{"compound": "CNH2(a) → CNH(a) + H(a) on CoSi2(110)-Co/Si", "method": "harmonic transition-state theory on r²SCAN+rVV10//rev-vdW-DF2", "remark": "the same calculation in rev-vdW-DF2 missed its lab check on barriers", "lg(k_fwd/s⁻¹) at 200 °C": 4.1, "lg(k_fwd/s⁻¹) at 300 °C": 5.6, "lg(k_fwd/s⁻¹) at 400 °C": 6.7, "300 °C reverse rate constant per site at unit coverages, log10(k/s⁻¹)": 4.6}
{"compound": "gaseous CrCp(CO)2(NO)", "system": "name: dicarbonyl(cyclopentadienyl)(nitrosyl)chromium", "method": "binary-encounter-Bethe (BEB) theory on G0W0 levels//ωB97X-D3(BJ)", "remark": "not checked against measurements", "electron collisional ionisation rate coefficient in a Maxwellian plasma with kT_e = 2 eV [m³/s]": 8.9e-16, "electron collisional ionisation rate coefficient in a Maxwellian plasma with kT_e = 3 eV [m³/s]": 5.7e-15, "electron collisional ionisation rate coefficient in a Maxwellian plasma with kT_e = 5 eV [m³/s]": 3.2e-14, "electron collisional ionisation rate coefficient in a Maxwellian plasma with kT_e = 10 eV [m³/s]": 1.6e-13}
{"compound": "conversion of Si(OH)3(OC(O)(CH3)) and HF into CH3COOH and SiF(OH)3 in water", "system": "un-ionized molecules at 1 M in pure water, without explicit solvation", "method": "ωB97M-V/SMD//B3LYP-D4", "remark": "checked against only a few measurements; the continuum hydrates HF too weakly", "reaction free energy at 25 °C [kJ/mol]": -57.5, "electronic energy difference ΔE_el (products minus reactants) [kJ/mol]": -50.1}
{"compound": "RuOF4 + Zn(C2H5)2 → RuO(C2H5)F3 + Zn(C2H5)F (gas-phase ligand exchange)", "method": "transition-state theory with Eckart tunneling on ωB97M-V//ωB97X-D3(BJ) (ωB97X-V for some structures)", "remark": "not checked against measurements; a lower saddle may exist; overstated, as the saddle lies below the reactants", "log10 of the reaction efficiency k/k_coll at 100 °C in the high-pressure limit": -4.0, "log10 of the reaction efficiency k/k_coll at 200 °C in the high-pressure limit": -4.3, "log10 of the reaction efficiency k/k_coll at 300 °C in the high-pressure limit": -4.5, "log10 of the reaction efficiency k/k_coll at 400 °C in the high-pressure limit": -4.7}
{"compound": "amorphous indium-zinc oxide (1:3 In:Zn)", "system": "Zn atom (bonded to 4 O; 2.90 Å from the defect) at an O vacancy (charge 0; the missing O was bonded to 2 In and 2 Zn; nearest metals In at 1.5 Å, In at 2.0 Å, Zn at 2.5 Å, Zn at 2.9 Å and Zn at 3.0 Å)", "method": "r2SCAN", "remark": "not checked against measurements; a learned potential made the glass; includes a lasting rearrangement of the glass; with the core hole its sign may differ", "Zn 1s binding energy shift in the initial-state approximation, relative to the Zn mean in the pristine film [eV]": -0.05, "defect-induced initial-state shift in the Zn 1s binding energy of the same atom [eV]": 0.05}
{"compound": "surface step CCCCC* → CCC* + C2* on aluminum/copper-terminated η2-CuAl(001), cell axes b < c < a", "method": "rev-vdW-DF2", "remark": "the barrier may be far too high, as the path may not begin at the reactant's lowest pose", "C···C distance in the TS, breaking bond [Å]": 2.11, "ν_imag of the transition state (magnitude, slab frozen) [cm⁻¹]": 299, "Bader charge on the adsorbate in the transition state (net) [e]": -3.94, "ZPVE correction to the forward barrier height [eV]": -0.07}
{"compound": "gaseous GaMe2(NMe2)", "system": "name: (dimethylamido)dimethylgallium", "method": "binary-encounter-Bethe (BEB) theory on G0W0 levels//ωB97X-D3(BJ)", "remark": "not checked against measurements", "electron energy at which the ionization cross section peaks [eV]": 74}
{"compound": "amorphous 1:1:2 indium-gallium-zinc oxide", "system": "H atom (of a hydroxyl; nearest O at 0.986 and 1.67 Å; its O has Zn at 2.00 Å (which has 4 O), Zn at 2.03 Å (4 O), Zn at 2.11 Å (4 O)) at interstitial H (charge -1; as a hydroxyl; nearest metals Zn at 2.4 Å, Zn at 2.5 Å, Zn at 2.5 Å, Ga at 2.5 Å and Zn at 2.9 Å)", "method": "HSE06 on r²SCAN geometries", "remark": "such values missed their lab check, which had only other elements; a learned potential made the glass; it may ionize in a larger cell; metals trap two of the electrons, and in HSE06 such forms are almost never as stable as charge +1", "C_Q (e²qQ/h) of ²H [MHz]": 0.224, "asymmetry parameter of the nuclear quadrupole interaction": 0.04}
{"compound": "Sn on Ga's site with added F near the interface of amorphous SiO2 on amorphous InGaZnO4 (model 2)", "system": "3.9 Å into the amorphous InGaZnO4 from interface 1", "method": "r2SCAN", "remark": "one site in one model; its depth differs with its charge; not checked against measurements", "E_b (positive if bound) vs. interstitial F 7.0 Å into amorphous InGaZnO4, E_F at the valence band maximum of amorphous InGaZnO4 [eV]": -0.04}
{"compound": "O_i near the SiO2/Si3N4 interface", "system": "1.4 Å deep into amorphous Si3N4 (interface 2), Q = +2 bonded to 2 Si, Q = -2 bonded to 2 Si, Fermi level at the valence band maximum of the amorphous Si3N4, with respect to O2 molecules", "method": "r2SCAN", "remark": "one site in one model; its depth differs with its charge; not checked against measurements", "E_form(q = -2) [eV]": 1.19}
{"compound": "the aqueous oxidation of the Si-H bond of Si(SiH3)F2-H (a cluster model of silicon) by ClO⁻", "system": "3 further explicit waters, etchant at 1 mol/L, multistep oxidation", "method": "ωB97M-V/SMD//B3LYP-D4", "remark": "this method missed its lab check; no saddle was found, so a constrained structure stands in for it", "ΔG_TS1 relative to the sum of the isolated reactants (Si–O bond making, T = 25 °C) [kJ/mol]": 33.8}
{"compound": "BAs", "space_group": "F-43m", "system": "N on As's site at the As core of the 30° Shockley partial, Burgers vector 1/6⟨112⟩, line along ⟨110⟩, glide plane (111), core structure: glide set, with its core atoms paired along the line, one defect per 13.5 Å of line", "method": "r2SCAN", "remark": "this method missed its lab check in Si; the clean dislocation would itself be charged; includes the potential of a charged line, which depends on the cell", "defect–dislocation binding energy at midgap E_F, q = -2 at the core and q = 0 in the bulk, positive for attraction [eV]": 2.22}
{"compound": "gaseous PdMe2(PMe3)", "system": "name: dimethyl(trimethylphosphine)palladium", "method": "ωB97M-V//ωB97X-D3(BJ)", "C(2p) character of the hole left by vertical ionisation [%]": 54, "Pd(4d) character of the hole left by vertical ionisation [%]": 35, "r_rms (ionized orbital, vertical ionization) [Å]": 1.7}
{"compound": "clean (110) surface of GaAs", "system": "Ga atom (in C4H10Ga; bonded to 2 C, and to 2 As of the surface) of reacted GaEt3 (split into C4H10Ga (on As) and C2H5 (on Ga)), surface concentration Γ = 0.74 nm⁻²", "method": "r²SCAN ΔSCF on r²SCAN+rVV10 geometries", "remark": "its lab check passed, but had no case like this; its calibration, in a metal, may not carry over; other products may be lower", "BE(Ga 2p3/2) relative to E_vac of the surface prior to adsorption (single-line experimental calibration) [eV]": 1121.80}
{"compound": "GaN", "space_group": "P6_3mc", "system": "Na interstitial at the (a+c)-type threading dislocation of mixed character, Burgers vector b = 1/3⟨11-23⟩, ξ ∥ [0001], glide plane (1-100), most stable core structure found, defect spacing of 10.4 Å along the dislocation line", "method": "r2SCAN", "remark": "not checked against measurements", "Fermi level above the bulk VBM at which the defect at the core changes between charge states +1 and -1 [eV]": 1.37}
{"compound": "AlN with dual cation substitution by B (4.17%) and Lu (4.17%) in the layered-hexagonal (h-BN-type) phase, layers held planar", "system": "zero external stress, random alloy modelled by one Al44B2Lu2N48 SQS", "method": "PBEsol", "remark": "not checked against measurements", "a lattice parameter [Å]": 3.288, "cell length c [Å]": 4.232}
{"compound": "the gas-phase ligand exchange SiH2F2 + SiH4 → SiH3F + SiH3F", "method": "ωB97X-D3(BJ)", "distance between the Si and F atoms of the reacting bond in the first reactant [Å]": 1.59, "Mayer bond index for the Si-F bond that reacts in the first reactant": 1.12, "Si partial charge in the first reactant (Hirshfeld scheme) [e]": 0.53, "length of the silicon–hydrogen bond that reacts in the second reactant [Å]": 1.48, "Mayer bond order (MBO) of the reactive Si–H bond in the second reactant": 0.96, "q(Si) (Hirshfeld, second reactant) [e]": 0.29}
{"compound": "gas-phase ligand exchange CoCl2 + CH3CH(CH3)OH → Co(CH3CH(CH3)O)Cl + HCl", "method": "collision-limit rate theory on PW6B95-D3(BJ)//ωB97X-D3(BJ)", "remark": "the same calculation in ωB97M-V missed its lab check on rates; no saddle was found, and the real rate may be far lower", "upper limit to log₁₀ k at 100 °C (high-pressure limit, k in cm³ molecule⁻¹ s⁻¹)": -17.8, "upper limit to log₁₀ k at 200 °C (high-pressure limit, k in cm³ molecule⁻¹ s⁻¹)": -16.1, "upper limit to log₁₀ k at 300 °C (high-pressure limit, k in cm³ molecule⁻¹ s⁻¹)": -14.9, "upper limit to log₁₀ k at 400 °C (high-pressure limit, k in cm³ molecule⁻¹ s⁻¹)": -14.1}
{"compound": "transfer of hfac from adsorbed Ir(hfac)(CO)2 to the Ir(100) surface to leave adsorbed Ir(CO)2", "system": "hfac: hexafluoroacetylacetonate", "method": "harmonic transition-state theory on rev-vdW-DF2", "remark": "this method missed its lab check on barriers; the barrier may be too low, as DFT didn't follow the whole path; it probably has a faster way to split", "lg(k_fwd/s⁻¹) at 200 °C": 2.4, "lg(k_fwd/s⁻¹) at 300 °C": 4.3, "lg(k_fwd/s⁻¹) at 400 °C": 5.7, "300 °C reverse rate constant per site at unit coverages, log10(k/s⁻¹)": -2.4, "log10 of the reaction probability per gas-surface collision at 300 °C": 0.0}
{"compound": "Mo3Al", "space_group": "Pm-3n", "system": "Ca migration by the vacancy mechanism, on Mo's site, paired with a vacancy of Mo", "method": "PBEsol on r²SCAN geometries", "remark": "the same calculation in r2SCAN missed its lab check; an upper bound", "diffusion activation energy at constant vacancy concentration [eV]": 2.73}
{"compound": "beta-Si3N4", "system": "Mg_Si–H_i center, ground-state configuration in each charge state", "method": "r2SCAN", "remark": "the supercell may bias an open shell's anisotropy; not checked against measurements", "lowest eigenvalue of the elastic dipole tensor in charge state 0 (positive for lattice expansion) [eV]": 12.8, "intermediate eigenvalue of the elastic dipole tensor in charge state 0 (positive for lattice expansion) [eV]": 15.0, "largest eigenvalue of the defect force-dipole tensor at charge 0 (positive when the defect expands the lattice) [eV]": 23.1}
{"compound": "rearranged form of amorphous InGaZnO4 with OH, then modified (added HF: 6.9 per nm²)", "system": "recoil ejection of GaF2 from the surface, kick along the outward normal to the group GaF2 as a whole, which has 2 Ga-O bonds to the surface and whose Ga lies 1.08 Å below the highest atom, 1.16 nm² cell at 0 K, one trajectory after a recoil of 11.92 eV", "method": "r²SCAN molecular dynamics", "remark": "a learned potential made the glass", "backward pull on the GaF2 unit 11.8 fs into the trajectory [eV/Å]": 4.76, "backward pull on the GaF2 unit 23.8 fs into the trajectory [eV/Å]": 5.28, "backward pull on the GaF2 unit 38.8 fs into the trajectory [eV/Å]": 4.85, "backward pull on the GaF2 unit 56.8 fs into the trajectory [eV/Å]": 3.96, "backward pull on the GaF2 unit 82.3 fs into the trajectory [eV/Å]": 1.95, "backward pull on the GaF2 unit 113.8 fs into the trajectory [eV/Å]": 0.57}
{"compound": "8-formula-unit BaTiO3 perovskite supercell with 2 Ca substituted for Ba and 2 Zr for Ti", "system": "Cm structure, one quasi-random supercell, no external stress, pseudo-cubic axes a, b, c from shortest to longest", "method": "r²SCAN+rVV10", "remark": "not checked against measurements; the cell is polar, so this may be a frozen ferroelectric's response; its symmetry isn't settled; includes local shifts around the defects", "polarization estimated from nominal ionic charges [μC/cm2]": 30.7}
{"compound": "rearranged form of fluorinated hexagonal La2O3(0001), with F, after adsorbing 5.0 HF per nm²", "system": "removal of one surface atom as LaF3(g), 1.20 nm² cell", "method": "r²SCAN+rVV10", "remark": "not checked against measurements; a rebuilt layer, which a real surface needn't reach; an upper bound", "energy of removal at the most favourable site found, using surface ligands where any are needed [eV]": 5.43}
{"compound": "Zn on Hf's site near the interface of amorphous HfO2 on amorphous InGa3Zn2O8", "system": "0.9 Å into the amorphous HfO2 from interface 2, at a site bonded to 6 O", "method": "HSE06", "remark": "one site in one model; shallow levels aren't counted; includes a wider rearrangement of the stack", "stable charge state q at E_F = E_V (amorphous InGa3Zn2O8) [e]": 2, "defect charge state with the Fermi level at the conduction band edge of amorphous InGa3Zn2O8 [e]": -2}
{"compound": "Si(OH)2F-NHSiH3 + N(CH3)4⁺/OH⁻ reaction in water (Si–N cleavage, silicon nitride cluster model)", "system": "3 extra explicit H2O, [preassociated etchant] = 1 M, associative mechanism", "method": "ωB97M-V/SMD//B3LYP-D4", "remark": "this method missed its lab check", "ΔE_elec of the reactant complex vs. separated reactants [kJ/mol]": -98.8, "electronic energy of TS1 (Si–O bond formation and 2 H transfers) relative to the separated reactants [kJ/mol]": -53.6, "electronic energy of the first intermediate (adduct) relative to the separated reactants [kJ/mol]": -105.1, "TS2 electronic energy (H transfer, vs. free reactants) [kJ/mol]": -65.7, "electronic energy of the second intermediate (adduct) relative to the isolated reactants [kJ/mol]": -78.6, "electronic energy ΔE of the third TS (transfer of H) measured from the isolated reactants [kJ/mol]": -72.8}
{"compound": "interstitial C at the Si-terminated CoSi2(111) ∥ N-terminated WC-prototype TaN(0001) coincidence interface", "system": "0.86 nm² of interface per solute atom, surface cell ratio 7:12, relative rotation 10.9°, residual TaN strain -2.2% / -2.2%", "method": "r2SCAN", "remark": "not checked against measurements; an idealized interface, with no sites tried inside the TaN; it's nearly two separate defects in one place; a lower structure may exist; the clean interface may be only metastable; a lower, rearranged form isn't counted; the conductor would break within itself first; the fracture surfaces are metastable", "free-surface segregation energy from its most stable form, which pushes one Co off its site into an interstice, in bulk CoSi2 (negative if bound) (solute on the TaN fracture surface) [eV]": -1.67}
{"compound": "amorphous Ga-Zn oxide (Ga:Zn = 5:1)", "system": "O atom (bonded to 3 Ga; 2.69 Å from the defect) at an O vacancy holding one H (charge +1; as H on metal; the missing O was bonded to 2 Ga and 1 Zn; nearest metals Ga at 1.8 Å, Ga at 2.2 Å, Zn at 2.4 Å, Ga at 2.9 Å and Ga at 3.1 Å)", "method": "LAK on r²SCAN geometries", "remark": "such values missed their lab check; a learned potential made the glass", "¹⁷O quadrupole coupling constant (C_Q) [MHz]": 5.69}
{"compound": "ordered In0.5Al0.5P", "space_group": "P-4m2", "system": "Na_Al", "method": "r²SCAN with HSE06 band edges + a polaron self-interaction correction", "remark": "such peaks were too low in GaN", "photoluminescence peak energy for radiative recombination of a conduction-band electron with the defect in charge state -1 [eV]": 1.08}
{"compound": "fluorine-covered rutile TiO2(110) slab with 5.2 atop and 5.2 bridge-site F atoms per nm²", "system": "etch step *TiF2 + *O + HF(g) + H2O(g) → *TiF2-F + *O-H + H2O(g) (HF splitting its H-F bond over TiF2 and O, with H2O as the proton's relay), starting coordination of one Ti at the site: 4 O at 1.86, 1.90, 1.90, 2.02 Å + 2 F at 1.97, 1.97 Å, A_cell = 1.15 nm²", "method": "RPBE//r²SCAN+rVV10", "remark": "not checked against measurements; sensitive to the slab's thickness; the product is barely a minimum; the surface is metastable, as it has a lower form", "reaction energy before product desorption, relative to the separated reactants [eV]": 0.98}
{"compound": "W", "space_group": "Im-3m", "system": "interstitial sulfur atom at a ⟨100⟩-type edge dislocation, dislocation with b = ⟨100⟩ lying along ⟨011⟩ in the (011) slip plane, defect–image distance 8.9 Å along the line", "method": "PBEsol", "d_NN(S) in the bulk [Å]": 2.12, "Löwdin atomic charge on S (bulk) [e]": 0.38}
{"compound": "the aqueous cleavage of the Si-O bond of Si(OSi(OH)3)(OH)2-OSi(OH)3 (a cluster model of SiO2) by water (helped by H3PO4)", "system": "3 further explicit waters, etchant at 1 mol/L, associative path", "method": "ωB97M-V/SMD//B3LYP-D4", "remark": "this method missed its lab check", "ΔE_elec of the reactant complex vs. separated reactants [kJ/mol]": -75.9, "electronic energy of the first transition state (Si-O bond formation) relative to the separated reactants [kJ/mol]": -23.2, "adduct-intermediate electronic energy measured from the reactants at infinite separation [kJ/mol]": -25.4, "electronic energy of transition state 2, where the silicon–oxygen bond breaks and 2 hydrogen transfers occur, relative to infinitely separated reactants [kJ/mol]": -1.3, "electronic energy of the product complex relative to the isolated reactants [kJ/mol]": -50.2}